Computed values

Calculations on GaP (F-43m) with Cd on 6.25% of the Ga sites (1.5×10²¹ cm⁻³) (periodic array of neutral dopants, at the undoped r2SCAN lattice, no spin-orbit coupling) with r2SCAN (remark: not checked against measurements) yield a shift on doping of the lowest level into which the valence band edge splits of -0.803 eV, a spectral weight of the lowest level into which the valence band edge splits of 8 %, a shift on doping of the second-lowest level into which the valence band edge splits of 0.194 eV and a spectral weight of the second-lowest level into which the valence band edge splits of 90 %.

With LAK on r²SCAN geometries, we obtain for AlAs (space group F-43m) doped with Cd to 1.4×10²¹ cm⁻³ (6.25% substitution of Al) (non-SOC calculation, ordered array of neutral impurities, host at its undoped r2SCAN lattice constants) (remark: not checked against measurements) a shift on doping of the lowest level into which the valence band edge splits of -0.524 eV, a spectral weight of the lowest level into which the valence band edge splits of 17 %, a shift on doping of the second-lowest level into which the valence band edge splits of 0.231 eV and a spectral weight of the second-lowest level into which the valence band edge splits of 80 %.

With TASK on r²SCAN geometries, we obtain for Zn₂SnO₄ (P₄₁₂₂):W_Sn 12.5%, 1.5×10²¹ cm⁻³ (non-SOC calculation, ordered array of neutral impurities, host at its undoped r2SCAN lattice constants) (remark: not checked against measurements) a shift on doping of the lowest level into which the valence band edge splits (majority spin) of -0.096 eV, a spectral weight of the lowest level into which the valence band edge splits (majority spin) of 19 %, a shift on doping of the second-lowest level into which the valence band edge splits (majority spin) of 0.009 eV and a spectral weight of the second-lowest level into which the valence band edge splits (majority spin) of 77 %.

With LAK on r²SCAN geometries, we obtain for silicon-doped AlP (F-43m) with a dopant concentration of 3.8×10²⁰ atoms/cm³ (1.56% of the phosphorus replaced) (neutral dopants in a periodic supercell, lattice constants fixed at the undoped r2SCAN values, -43m site symmetry, without SOC) (remark: not checked against measurements; another form is close in energy, and other methods may prefer it; its carriers are neither clearly free nor bound; the valence band edge is ill-defined) a shift on doping of the lowest level into which the valence band edge splits (majority spin) of -0.143 eV, a spectral weight of the lowest level into which the valence band edge splits (majority spin) of 44 %, a shift on doping of the second-lowest level into which the valence band edge splits (majority spin) of 0.182 eV and a spectral weight of the second-lowest level into which the valence band edge splits (majority spin) of 54 %.

With r2SCAN, we obtain for MgZnO₂:In (Pmc2₁, No. 26) with In substituting for 3.12% of the Zn (6.6×10²⁰ cm⁻³) (periodically doped ordered alloy, neutral impurities, r2SCAN cell parameters from before doping, excluding SOC) (remark: not checked against measurements) a shift on doping of the lowest level into which the valence band edge splits of -0.067 eV, a spectral weight of the lowest level into which the valence band edge splits of 32 %, a shift on doping of the second-lowest level into which the valence band edge splits of 0.014 eV and a spectral weight of the second-lowest level into which the valence band edge splits of 62 %.

With r2SCAN, we obtain for Sb-substituted GaN (P63mc, N-site dopant fraction 6.25%, dopant concentration 2.7×10²¹ cm⁻³) (non-SOC calculation, ordered array of neutral impurities, host at its undoped r2SCAN lattice constants) (remark: not checked against measurements; the valence band edge is ill-defined) a shift on doping of the lowest level into which the valence band edge splits of -0.208 eV, a spectral weight of the lowest level into which the valence band edge splits of 65 %, a shift on doping of the second-lowest level into which the valence band edge splits of 2.125 eV and a spectral weight of the second-lowest level into which the valence band edge splits of 18 %.